Calculated properties

LiInO2 (lithium indate) in I4_1/amd, (110) surface plane, 9.2 Å thin film by rVV10 (remark: doubtful: it includes the strain energy of another functional's geometry) -> surface energy per unit area 1.61 J m-2
(010)-oriented Ga3Al3As3Bi2Sb surface in Cm, 19.2 Å thin film by DFT-PBE -> surface energy per unit area 0.38 J m-2
(001)-oriented SnSTe surface in F-43m, 16.9 Å thin film by DFT-PBEsol (remark: doubtful: it includes the strain energy of another functional's geometry) -> surface energy per unit area 0.31 J m-2
(010)-oriented AlNaK2As2 surface in Ibam, 15.1 Å thin film by DFT (r2SCAN) (remark: doubtful: it includes the strain energy of another functional's geometry) -> surface energy per unit area 0.19 J m-2
(100)-oriented TiVO4 surface in Cmmm, 9.8 Å thin film by DFT-PBE -> surface energy per unit area 0.55 J m-2
(11-20)-oriented ordered In0.6Al0.4P surface in R3m, 8.1 Å thin film by DFT-PBE (remark: doubtful: it includes the strain energy of another functional's geometry) -> surface energy per unit area 0.65 J m-2
(100)-oriented tetragonal germanium oxide surface, 11.1 Å thin film by DFT-PBE (remark: doubtful: it includes the strain energy of another functional's geometry) -> surface energy per unit area 0.80 J m-2
(001)-oriented scheelite zirconium orthogermanate surface, 5.3 Å thin film by optB88-vdW (remark: doubtful: it includes the strain energy of another functional's geometry) -> surface energy per unit area 1.28 J m-2
(110)-oriented PbAuNa surface in Fmmm, 7.3 Å thin film by optB88-vdW (remark: doubtful: it includes the strain energy of another functional's geometry) -> surface energy per unit area 0.45 J m-2
(010)-oriented orthorhombic zinc germanium dinitride surface, 9.7 Å thin film by PET-OMat-S+D3(BJ) (machine-learned potential) -> surface energy per unit area 2.00 J m-2
(100)-oriented ordered TiSi0.5Ge1.5 surface in C2, 6.5 Å thin film by MACE-MPA-0 (machine-learned potential) -> surface energy per unit area 1.41 J m-2
(100)-oriented ordered Hf0.5Ti0.5O2 surface in I-4m2, 7.8 Å thin film by PET-OMat-S (machine-learned potential) -> surface energy per unit area 0.67 J m-2
(10-10)-oriented MgSr2H6 surface in P-3m1, 14.1 Å thin film by DFT-PBE (remark: doubtful: it includes the strain energy of another functional's geometry) -> surface energy per unit area 0.66 J m-2
(100)-oriented AlGaS3 surface in C2/m, 15.1 Å thin film by DFT-PBE -> surface energy per unit area 0.15 J m-2
(010)-oriented IrTiSi2 surface in P2_1/m, 8.0 Å thin film by PET-OMAD-S (machine-learned potential) -> surface energy per unit area 1.58 J m-2
(11-20)-oriented Al2CS surface in R-3m, 6.4 Å thin film by PET-OMAD-S (machine-learned potential) -> surface energy per unit area 1.64 J m-2
(110)-oriented CsCl-type caesium iodide surface, 13.2 Å thin film by revPBE+D3 (remark: doubtful: it includes the strain energy of another functional's geometry) -> surface energy per unit area 0.25 J m-2
YNbO4 (yttrium orthoniobate) in P2_1, (001) surface plane, 10.6 Å thin film by MACE-MPA-0+D3(BJ) (machine-learned potential) -> surface energy per unit area 2.17 J m-2
CaCdZnSb2 in P3m1, (11-20) surface, 6.8 Å film by PET-MAD-S 1.6 (machine-learned potential) -> surface energy per unit area 0.58 J m-2
NbS (niobium(II) sulfide) in P-6m2, (11-20) surface plane, 9.8 Å thin film by MS2 (remark: doubtful: it includes the strain energy of another functional's geometry) -> surface energy per unit area 1.32 J m-2
InGaSb2 in Cm, (010) surface, 8.7 Å film by MACE-MPA-0 (machine-learned potential) -> surface energy per unit area 0.27 J m-2
(11-20)-oriented NiCoSi4 surface in R-3m, 5.7 Å thin film by SevenNet-0 (machine-learned potential) -> surface energy per unit area 0.99 J m-2
(110)-oriented rock-salt titanium(III) nitride surface in Fm-3m, 4.5 Å thin film by vdW-DF (remark: doubtful: it includes the strain energy of another functional's geometry) -> surface energy per unit area 2.84 J m-2
(0001)-oriented alpha-zirconium surface in P6_3/mmc, 10.2 Å thin film by DFT-PBEsol -> surface energy per unit area 1.79 J m-2 [lab value: Zr (α (hcp), P63/mmc): mean surface energy 1.9 J/m²]